Simulation summary

hybrid DFT (HSE06) predicts that C7H8AgN3O4 [P-1] has a theoretical smallest direct gap of 2.52 eV and a theoretical Eg^SOC of 2.51 eV. r2SCAN+rVV10 gives CuCs3Cl5 [Ibam] a theoretical smallest direct gap of 0.74 eV. hybrid DFT (HSE06) gives MoCrLaCaO6 [Pc] a theoretical smallest direct gap of 1.60 eV. GW (G₀W₀@r2SCAN) gives Sr6GaN5 [P63/mcm] a theoretical smallest direct gap of 1.28 eV, a Z(VBM) of 0.71, a QP weight at the CBM of 0.79, a theoretical Eg^SOC of 1.28 eV and a theoretical Eg^dir (with SOC) of 1.28 eV. hybrid DFT (HSE06) gives PbCsPS4 [Pnma] a theoretical smallest direct gap of 3.28 eV, a theoretical Eg^SOC of 2.95 eV and a theoretical Eg^dir (with SOC) of 3.00 eV. hybrid DFT (HSE06) predicts that Na6O5PI [F-43m] has a theoretical smallest direct gap of 4.13 eV, a theoretical Eg^SOC of 4.04 eV and a theoretical Eg^dir (with SOC) of 4.11 eV. r2SCAN+U gives NiP4O11 [P21/c] a theoretical smallest direct gap of 4.94 eV. hybrid DFT (HSE06) predicts that YNdCl3 [C2/m] (remark: 4f levels left out) has a theoretical smallest direct gap of 1.20 eV. r2SCAN+rVV10 gives Cs3Na3PbBr8 [R-3m] a theoretical smallest direct gap of 4.27 eV and a theoretical Eg^SOC of 3.42 eV. hybrid DFT (HSE06) gives FeO5S [C2/c] a theoretical smallest direct gap of 1.90 eV. hybrid DFT (HSE06) gives RuMgCl6 [P-31m] a theoretical smallest direct gap of 1.88 eV. hybrid DFT (HSE06) predicts that Sr2LiNaBr6 [R3] has a theoretical smallest direct gap of 5.74 eV, a theoretical Eg^SOC of 5.58 eV and a theoretical Eg^dir (with SOC) of 5.58 eV.